formula	symmetry	case	theory	remark	result
TiPtO4	Cmmm	-	DFT-r2SCAN	-	bulk elastic modulus 255 GPa
ordered Ca2Sb0.5As0.5	I4mm	-	r2SCAN+rVV10	-	volume 28.9 Å³ per atom
In2BiO3F3	P-1	-	DFT-r2SCAN	-	enthalpy of formation -2.15 eV per atom
delafossite cuprous chromite	-	(01-12) facet	DFT-r2SCAN	-	E_surf 1.16 J m⁻²
AuYO2	R-3m	-	HSE06 with spin-orbit coupling where it matters, over all directions	-	electron effective mass 0.39 mₑ
FeBiO4	P2/c	-	r2SCAN+U	-	density 7.70 g/cc
SnAl2ZnAs4	I-42m	-	HSE06+D3	-	computed Eg (direct) 1.85 eV; density 4.81 g/cc; E_hull (compound itself excluded from the hull) 4 meV per atom
Ta2SiB2	Pmmn	(001) facet	DFT-r2SCAN	-	E_surf 1.87 J m⁻²
ReCu2Br6	P-3	-	r2SCAN+rVV10	-	bulk elastic modulus 20 GPa
thallium(I) trithiocarbonate	C2/c	-	r2SCAN+rVV10	-	density 6.04 g/cc; E_hull (compound itself excluded from the hull) 90 meV per atom; energy of cohesion 3.74 eV per atom
Pb2AlNi5	I4/mmm	-	DFT-r2SCAN	the magnetic order is undecided	net magnetic moment μ 0.00 μB/atom
La2BN3	C2/m	-	DFT-PBEsol	-	density 6.42 g/cc; E_hull (compound itself excluded from the hull) 181 meV per atom